Simulation summary

We ran r2SCAN + transition-state theory with a kT/h prefactor on a near-interface N dangling bond back-bonded to two Si for Si3N4 on Si(001) (0.1 Å into the amorphous Si3N4 from interface 1, total charge 0, reaction: N-H → bare N + H in a nearby bond) (remark: one path at one site in one model; not checked against measurements) and found that its base-10 logarithm of the zero-point-corrected forward rate in s⁻¹ at 125 °C is -14.3, its base-10 logarithm of the zero-point-corrected forward rate in s⁻¹ at 400 °C is -3.0, its log10 k_−1 (k_−1 in s⁻¹, reverse step, ZPE-corrected) at 125 °C is 4.4 and its log10 k_−1 (k_−1 in s⁻¹, reverse step, ZPE-corrected) at 400 °C is 8.1.
We ran HSE06 + transition-state theory with a kT/h prefactor on an O vacancy near the interface of amorphous SiO2 on amorphous InGaZnO4 (0.3 Å into the amorphous SiO2 from interface 1, total charge 0, reaction: the O vacancy + H2 → 2 H on its cations) (remark: one path at one site in one model; may include a change elsewhere in the stack; not checked against measurements) and found that its base-10 logarithm of the zero-point-corrected forward rate in s⁻¹ at 125 °C is -1.9, its base-10 logarithm of the zero-point-corrected forward rate in s⁻¹ at 400 °C is 4.4, its log10 k_−1 (k_−1 in s⁻¹, reverse step, ZPE-corrected) at 125 °C is -15.0 and its log10 k_−1 (k_−1 in s⁻¹, reverse step, ZPE-corrected) at 400 °C is -3.4.
When an O vacancy near the interface of amorphous Al2O3 on bixbyite In2O3(001) (0.1 Å into the amorphous Al2O3 from interface 1, total charge +1, reaction: H in the O vacancy → the vacancy + H on a nearby anion) is calculated with HISS + transition-state theory with a kT/h prefactor (remark: one path at one site in one model; not checked against measurements), the base-10 logarithm of the zero-point-corrected forward rate in s⁻¹ at 125 °C is -0.8, the base-10 logarithm of the zero-point-corrected forward rate in s⁻¹ at 400 °C is 5.0, the log10 k_−1 (k_−1 in s⁻¹, reverse step, ZPE-corrected) at 125 °C is -2.4 and the log10 k_−1 (k_−1 in s⁻¹, reverse step, ZPE-corrected) at 400 °C is 4.1.
When an unsaturated bond on a Ga atom bonded to three N atoms, close to the interface of SiO2 on the polar faces of Al0.25Ga0.75N (0.6 Å into the Al0.25Ga0.75N from interface 1, the metal face, (0001), of Al0.25Ga0.75N against SiO2, total charge 0, reaction: Ga• + H2O → Ga-OH + H) is calculated with r2SCAN+rVV10 + transition-state theory with a kT/h prefactor (remark: one path at one site in one model; the released atom ends up bonded, not free; may include a change elsewhere in the stack; the reactants have a lower arrangement; not checked against measurements), the base-10 logarithm of the zero-point-corrected forward rate in s⁻¹ at 125 °C is -4.1 and the base-10 logarithm of the zero-point-corrected forward rate in s⁻¹ at 400 °C is 3.1.
We ran HISS + transition-state theory with a kT/h prefactor on an N dangling bond (backed by two Si) near the interface of Si3N4 on the polar faces of GaN (3.3 Å into the amorphous Si3N4 from interface 2, the N face, (000-1), of GaN against Si3N4, total charge 0, reaction: N-H → bare N + H on a nearby anion) (remark: one path at one site in one model; the reactants have a lower arrangement; not checked against measurements) and found that its base-10 logarithm of the zero-point-corrected forward rate in s⁻¹ at 125 °C is -8.7 and its base-10 logarithm of the zero-point-corrected forward rate in s⁻¹ at 400 °C is 0.3.
We ran HSE06 + transition-state theory with a kT/h prefactor on a Si dangling bond with mixed back-bonding (two C, one N) near nitrided-SiO2-covered 4H-SiC(11-20) (0.6 Å into the 4H-SiC from interface 2, total charge 0, reaction: Si-H → H in one of that atom's back bonds) (remark: one path at one site in one model; this method missed its lab check) and found that its base-10 logarithm of the zero-point-corrected forward rate in s⁻¹ at 125 °C is -26.4, its base-10 logarithm of the zero-point-corrected forward rate in s⁻¹ at 400 °C is -10.1, its log10 k_−1 (k_−1 in s⁻¹, reverse step, ZPE-corrected) at 125 °C is 8.1 and its log10 k_−1 (k_−1 in s⁻¹, reverse step, ZPE-corrected) at 400 °C is 10.3.
We ran HISS + transition-state theory with a kT/h prefactor on an As dangling bond (backed by one As, one Ga and one In) near the interface of Al2O3 on As-terminated In0.5Ga0.5As(001) (1.4 Å into the In0.5Ga0.5As from interface 2, the lower As-terminated (001) face of In0.5Ga0.5As against Al2O3, total charge 0, reaction: As-H → bare As + H in a nearby bond) (remark: one path at one site in one model; the bonds that change differ from those named; the reactants have a lower arrangement; not checked against measurements) and found that its base-10 logarithm of the zero-point-corrected forward rate in s⁻¹ at 125 °C is 3.5 and its base-10 logarithm of the zero-point-corrected forward rate in s⁻¹ at 400 °C is 7.6.
We ran HISS + transition-state theory with a kT/h prefactor on a Ge dangling bond with mixed back-bonding (two Si, one Ge) near SiO2-covered relaxed Si0.25Ge0.75(001) (1.4 Å into the Si0.25Ge0.75 from interface 1, total charge 0, reaction: Ge• + H2O → Ge-OH + H) (remark: one path at one site in one model; the released atom ends up bonded, not free; not checked against measurements) and found that its base-10 logarithm of the zero-point-corrected forward rate in s⁻¹ at 125 °C is -5.7, its base-10 logarithm of the zero-point-corrected forward rate in s⁻¹ at 400 °C is 2.1, its log10 k_−1 (k_−1 in s⁻¹, reverse step, ZPE-corrected) at 125 °C is 0.1 and its log10 k_−1 (k_−1 in s⁻¹, reverse step, ZPE-corrected) at 400 °C is 5.6.